DFT results

- trigonal TiCr3Ga2C2 (space group P3m1): r2SCAN meta-GGA elastic constant C11 266 GPa, elastic constant C12 79.9 GPa, elastic constant C13 68.7 GPa, elastic constant C33 270 GPa, elastic constant C44 104 GPa, elastic constant C14 -3.8 GPa
- rhombohedral Sc4Pt2Cu (space group R-3m): r2SCAN meta-GGA elastic constant C11 154 GPa, elastic constant C12 98.7 GPa, elastic constant C13 84.5 GPa, elastic constant C33 156 GPa, elastic constant C44 41.0 GPa, elastic constant C14 -1.7 GPa
- Sr2CuHfS5 (space group Cmc21): r2SCAN meta-GGA elastic constant C44 18.6 GPa, elastic constant C55 38.2 GPa, elastic constant C66 31.6 GPa
- Ba5Mg4Ag (space group P4/mmm): r2SCAN meta-GGA elastic constant C11 27.6 GPa, elastic constant C12 12.3 GPa, elastic constant C13 14.0 GPa, elastic constant C33 26.1 GPa, elastic constant C44 14.2 GPa, elastic constant C66 16.4 GPa
- monoclinic La(CN2)Cl (space group P21/m): r2SCAN meta-GGA elastic constant C46 5.5 GPa
- TaPdSi (space group Pnma): r2SCAN meta-GGA elastic constant C44 106 GPa, elastic constant C55 92.3 GPa, elastic constant C66 129 GPa
- triclinic VSb3(PO4)6 (space group P1): r2SCAN+U elastic constant C24 8.6 GPa, elastic constant C25 0.8 GPa, elastic constant C26 0.4 GPa, elastic constant C34 0.0 GPa, elastic constant C35 1.0 GPa, elastic constant C36 0.0 GPa
- hexagonal Sc6NiBi2 (space group P-62m): r2SCAN meta-GGA elastic constant C11 129 GPa, elastic constant C12 47.4 GPa, elastic constant C13 50.2 GPa, elastic constant C33 102 GPa, elastic constant C44 50.6 GPa
- CoTa2Se6 (space group P-1): r2SCAN+rVV10 elastic constant C11 163 GPa, elastic constant C12 10.6 GPa, elastic constant C13 23.6 GPa, elastic constant C22 39.2 GPa, elastic constant C23 17.4 GPa, elastic constant C33 143 GPa
- NiPtCu (space group Imm2): r2SCAN meta-GGA elastic constant C11 287 GPa, elastic constant C12 153 GPa, elastic constant C13 123 GPa, elastic constant C22 240 GPa, elastic constant C23 178 GPa, elastic constant C33 333 GPa
- TaRhIrAl (space group I-4m2): r2SCAN meta-GGA elastic constant C11 338 GPa, elastic constant C12 231 GPa, elastic constant C13 192 GPa, elastic constant C33 411 GPa, elastic constant C44 95.5 GPa, elastic constant C66 193 GPa
- Ni4CuSn (space group C2/m): r2SCAN meta-GGA elastic constant C11 275 GPa, elastic constant C12 168 GPa, elastic constant C13 134 GPa, elastic constant C22 236 GPa, elastic constant C23 157 GPa, elastic constant C33 253 GPa